According to r²SCAN+U+rVV10, Mn7Cl12 (R-3m, #166) (remark: the magnetic order is undecided) has a net spin moment of 0.79 μB per atom.